First-principles data

ZrHfCN (P4/mmm, tetragonal); DFT (r2SCAN); density of electronic states g(E) within roughly 0.4 eV on either side of the Fermi level 0.225 states/eV per atom
Ta2TiWC2N2 (P3m1), 1 + 1 superlattice; PW91; density of electronic states g(E) within roughly 0.4 eV on either side of the Fermi level 0.402 states/eV per atom